Calculated properties

Formula, Symmetry, System, Method, Remark, Result
C14 Laves phase TaV2(10-10) surface, -, slab thickness = 8.7 Å, BEEF-vdW, doubtful: it includes the strain energy of another functional's geometry, γ_surf 2.9 J m-2
triclinic Ca3Au8Sn3, "P-1, triclinic", "neutral Au_{Sn} defect (8-fold site), 28-atom supercell, referenced to the pure elements", vdW-DF2, doubtful: it includes the strain energy of another functional's geometry, ΔE_f -0.5 eV
ullmannite-type IrSbSe, P213, -, LDA, doubtful: it includes the strain energy of another functional's geometry, ΔH_f -0.5 eV atom⁻¹
U2Ru2Sn, P4/mbm, -, HSE, -, calculated bandgap 0.0 eV
monoclinic RhTeBr, "C2/m, monoclinic", "two-dimensional crystal, 3L", HSE06+D3, -, electron affinity χ 4.2 eV
NbMoCo6, Pmm2, "W substituting for Mo, 1 in 4", GGA-PBEsol, -, substitution energy -0.1 eV
tetragonal CuAl2AsSe2(1 0 0) surface, "I-4m2, tetragonal", slab thickness = 7.9 Å, r²SCAN, -, ⟨d_NN⟩ 2.381 Å; slab thickness d between the centres of the outermost atoms 6.652 Å; minimum atomic pair distance r_min 2.301 Å
cubic Mg7TiH16, "Fm-3m, cubic", -, HSE, doubtful, spin polarization P close to the Fermi level -57.00 %
monoclinic Sn3Bi6Sb2As, "C2/m, monoclinic", -, MACE-MPA-0 (machine-learned potential), -, G_H 17.53 GPa; Hill Young's modulus E_H 46.53 GPa; highest zone-center phonon frequency of the computed cell 108.5 1/cm; ν_VRH 0.327; longitudinal sound speed in the polycrystalline material 2.828 km/s; v_t (polycrystal) 1.434 km/s
tetragonal Sc4TiN4(1 0 0) surface, "I4/m, tetragonal", slab thickness = 13.9 Å, r²SCAN, -, ⟨d_NN⟩ 2.094 Å; slab thickness d between the centres of the outermost atoms 13.32 Å; minimum atomic pair distance r_min 1.942 Å
MoWRu4Ni4, Amm2, -, rev-vdW-DF2, -, electronic density of states near the Fermi level (within about 0.4 eV) 1.246 states/eV per atom
cubic Pd7Te, "Fm-3m, cubic", "neutral V_{Pd} defect (next to 12 Pd), 32-site supercell", HSE, -, electronic density of states near the Fermi level (within about 0.4 eV) 0.854 states/eV per atom
CoPd, P-6m2, "(11-20) surface, 4.0 Å film", HSE12s, doubtful: it includes the strain energy of another functional's geometry, γ_surf 1.3 J m-2
orthorhombic TaVPt6, "Pmm2, orthorhombic", -, PET-OMAD-S (machine-learned potential), -, average volume per atom 15 Å^3/atom
SrCaY4O8, F-43m, -, LDA (VWN), -, hole effective mass m_h* harmonically averaged over directions 1.585 mₑ
K2RuBr6, C2/m, "neutral K vacancy, 36-atom cell", r2SCAN+rVV10, -, calculated max. energy gap near E_F 0.269 eV; calculated energy separation between the highest filled and lowest empty states 0.000 eV
orthorhombic MoPt2, "Immm, orthorhombic", -, r2SCAN+SOC, -, electronic density of states near the Fermi level (within about 0.2 eV) 0.607 states/eV per atom; mean Fermi speed 5.072 10⁵ m/s
tetragonal AuCu2, "I4_1/amd, tetragonal", -, GGA-PBEsol, -, ΔH_f 0.0 eV atom⁻¹
orthorhombic PuI3, "Cmcm, orthorhombic", "two-dimensional crystal, 2L", HSE06+D3(BJ), -, net spin moment 1.2 μB per atom
rhombohedral Pd3Au3Ag3In5Sn, "R3, rhombohedral", -, r²SCAN, "doubtful: the k-mesh, or the interpolation on it, may be too coarse", a-axis length 7.828 Å; lattice parameter c 16.97 Å
tetragonal TaSiTe, "P4/nmm, tetragonal", "two-dimensional crystal, 3L", LDA, -, calculated bandgap 0.0 eV
L-Mg2NF(0 0 1) surface, -, slab thickness = 7.5 Å, WC, -, VBM depth below vacuum 4.0 eV
monoclinic Sc3AlO6, "C2/m, monoclinic", "neutral V_{Sc} defect (6-fold site), 40-site supercell", r2SCAN+rVV10, -, calculated max. energy gap near E_F 3.474 eV; calculated energy separation between the highest filled and lowest empty states 0.000 eV
tetragonal SrNiSiN, "P4/nmm, tetragonal", -, GGA-PBEsol, -, electronic density of states near the Fermi level (within about 0.2 eV) 0.351 states/eV per atom; G_H 53.97 GPa; Hill Young's modulus E_H 139.4 GPa; stiffness matrix element C11 162.2 GPa; stiffness matrix element C12 80.25 GPa; stiffness matrix element C13 79.38 GPa
Ti2SnN, P63/mmc, "neutral Ti vacancy, 32-atom cell", HSE, -, electronic density of states near the Fermi level (within about 0.4 eV) 0.477 states/eV per atom
hexagonal Y6GaBi2, "P-62m, hexagonal", "neutral V_{Y} defect (12-fold site), 27-atom supercell, referenced to the pure elements", HSE, doubtful: it includes the strain energy of another functional's geometry, ΔE_f 1.6 eV
tetragonal IrRhCoAl3, "P4mm, tetragonal", -, HSEsol, -, calculated bandgap 0.0 eV
MgYPt2, -, "(110)-oriented film, around 7 angstroms thick, outermost magnesium swapped out for indium", GGA-PBEsol, -, work function Φ 4.0 eV
CsAsF4, C2, -, r2SCAN-L, -, "calculated direct gap E_g,dir 4.960 eV"
HfTa5W6, Immm, "(001) surface, 6.8 Å film", r2SCAN+SOC, doubtful: it includes the strain energy of another functional's geometry, γ_surf 3.1 J m-2
tetragonal Ca2FeO3Br, "P4/nmm, tetragonal", -, r2SCAN+D3(BJ), not the ground state, electronic density of states near the Fermi level (within about 0.4 eV) 0.140 states/eV per atom; max. atomic spin moment m_s 3.751 Bohr magnetons
orthorhombic ScRhSi3, "Cmmm, orthorhombic", -, LDA (VWN), -, electronic density of states near the Fermi level (within about 0.4 eV) 0.460 states/eV per atom